First-principles data

| Compound | Case | Theory | Remark | Result |
|---|---|---|---|---|
| interfacial Th at coincident Ir(111)/TiN(001) | 1 solute per 1.02 nm², 16:11 surface unit cell match, twist angle 4.3°, TiN strain 3.6% and 0.3% | r²SCAN | this method missed its lab check; an idealized interface, with no sites tried inside the TiN | Rice-Wang change in the work of separation per solute atom (negative if embrittling) (solute on the Ir fracture surface) -2.77 eV; change in the work of separation per area (solute on the Ir fracture surface) -0.43 J/m² |
| Cu_Ru substitutional defect at the coincidence-site interface of RuAl(110) and cubic (3C) SiC(111) with Si termination | 1 solute per 1.64 nm², 13:20 surface unit cell match, twist angle 16.1°, SiC strain 0.8% and -1.3% | r²SCAN | this method missed its lab check; an idealized interface, with no sites tried inside the SiC; the host has moments that may be an artifact | Rice-Wang change in the work of separation per solute atom (negative if embrittling) (solute on the RuAl fracture surface) -0.15 eV; change in the work of separation per area (solute on the RuAl fracture surface) -0.01 J/m² |
| Cu_Si at the (211) twin boundary in C11b MoSi₂ | one impurity atom per 0.85 nm² | PBEsol | not checked against measurements | Rice-Wang change in the work of separation per solute atom (negative if embrittling) (solute at its most stable site on either fracture surface) 0.22 eV |
| B at the Rh/TaN coincidence phase boundary, (111) plane of Rh against the N-terminated (0001) plane of WC-type TaN | 1 solute per 1.00 nm², 16:13 surface unit cell match, twist angle 13.9°, TaN strain 1.5% and 1.5% | RPBE | the same calculation in r2SCAN missed its lab check; an idealized interface, with no sites tried inside the TaN; the fracture surfaces are metastable | Rice-Wang change in the work of separation per solute atom (negative if embrittling) (solute on the TaN fracture surface) -0.58 eV |
| substitutional Cl on the Ni sublattice at the Σ5 (210)/[001] STGB in fluorite NiSi₂ | one impurity atom per 1.30 nm² | PBEsol | not checked against measurements; a lower, rearranged form isn't counted; the cut leaves faces that lie above the crystal's plain ones | Rice-Wang change in the work of separation per solute atom (negative if embrittling) (solute at its most stable site on either fracture surface) -2.88 eV |
| H (interstitial) at the CSL interface between WSi₂(110) (tetragonal) and TaN(0001) (WC prototype, Ta-terminated) | 1 solute per 0.71 nm², 4:9 surface unit cell match, twist angle 0.2°, TaN strain 3.1% and 2.3% | r²SCAN | this method missed its lab check; an idealized interface, with no sites tried inside the TaN; the host has moments that may be an artifact; the conductor would break within itself first | Rice-Wang change in the work of separation per solute atom (negative if embrittling) (solute on the TaN fracture surface) -1.56 eV; change in the work of separation per area (solute on the TaN fracture surface) -0.35 J/m² |
| P substituting for Ni at the coincidence interface of NiAl(110) with Ta-terminated WC-type TaN(0001) | one solute atom per 1.51 nm², matched at 13:20 surface cells, rotated by 16.1°, TaN strained by 1.5% and -0.6% | r²SCAN | this method missed its lab check; an idealized interface, with no sites tried inside the TaN; the host has moments that may be an artifact; the conductor would break within itself first | Rice-Wang change in the work of separation per solute atom (negative if embrittling) (solute on the TaN fracture surface) -1.79 eV; change in the work of separation per area (solute on the TaN fracture surface) -0.19 J/m² |
| H at the Σ5 (210)[001] symmetric tilt grain boundary in bcc Mo | one solute atom per 0.89 nm² | PBEsol | only its sign in r2SCAN was checked against measurements | Rice-Wang change in the work of separation per solute atom (negative if embrittling) (solute left where the cleavage finds it) -0.47 eV |
| Co at the coincidence interface of Ru(0001) with Ti-terminated TiN(111) | one solute atom per 1.01 nm², matched at 16:13 surface cells, rotated by 13.9°, TiN strained by 0.3% and 0.3% | RPBE | the same calculation in r2SCAN missed its lab check; an idealized interface, with no sites tried inside the TiN; the conductor would break within itself first | Rice-Wang change in the work of separation per solute atom (negative if embrittling) (solute on the Ru fracture surface) 0.15 eV |
| interstitial F at the Σ5 (310)[001] symmetric tilt grain boundary in θ-CuAl2 | one impurity atom per 0.91 nm² | RPBE | not checked against measurements | Rice-Wang change in the work of separation per solute atom (negative if embrittling) (solute left where the cleavage finds it) -1.58 eV |
| Ti segregant at the Σ11 (113)[11̄0] STGB in fcc Ir | one impurity atom per 0.86 nm² | RPBE | only its sign in r2SCAN was checked against measurements | Rice-Wang change in the work of separation per solute atom (negative if embrittling) (solute at its most stable site on either fracture surface) -0.12 eV |
| C at the coincidence interface of Ir(111) with N-terminated WC-type TaN(0001) | one solute atom per 1.02 nm², matched at 16:13 surface cells, rotated by 13.9°, TaN strained by 2.7% and 2.7% | r²SCAN | this method missed its lab check; an idealized interface, with no sites tried inside the TaN; the fracture surfaces are metastable | Rice-Wang change in the work of separation per solute atom (negative if embrittling) (solute on the Ir fracture surface) -0.99 eV; change in the work of separation per area (solute on the Ir fracture surface) -0.15 J/m² |
| Mo at the bcc W Σ9 (114)[11̄0] symmetric tilt GB | one impurity atom per 0.85 nm² | RPBE | only its sign in r2SCAN was checked against measurements | Rice-Wang change in the work of separation per solute atom (negative if embrittling) (solute at its most stable site on either fracture surface) -0.30 eV |
| sulfur at the coincidence-lattice interface between the (111) face of Cu and the (0001) face of Ti | 1 solute per 0.66 nm², 4:3 surface unit cell match, twist angle 30°, Ti strain -0.6% and -0.6% | RPBE | the same calculation in r2SCAN missed its lab check; an idealized interface, with no sites tried inside the Ti; the conductor would break within itself first | Rice-Wang change in the work of separation per solute atom (negative if embrittling) (solute on the Cu fracture surface) -0.71 eV |
| O at the (213̄1) twin boundary in hcp Ru | one impurity atom per 0.93 nm² | RPBE | only its sign in r2SCAN was checked against measurements | Rice-Wang change in the work of separation per solute atom (negative if embrittling) (solute left where the cleavage finds it) -2.40 eV |
| Co-doped Ru(0001)/bcc Ta(110) coincidence interface | 1 solute per 0.76 nm², 6:5 surface unit cell match, twist angle 19.5°, Ta strain 0.2% and -1.8% | RPBE | the same calculation in r2SCAN missed its lab check; an idealized interface, with no sites tried inside the Ta; the conductor would break within itself first | Rice-Wang change in the work of separation per solute atom (negative if embrittling) (solute on the Ta fracture surface) -0.11 eV |